DFT results

Formula; Symmetry; Theory; Remark; Formation energy [eV per atom]
Pd4Ni4PtFeMn2; P1; r²SCAN+rVV10; doubtful: it includes the strain energy of another functional's geometry; -0.24
NbMoSe3Te; Imm2; r²SCAN+D3(BJ); -; -0.75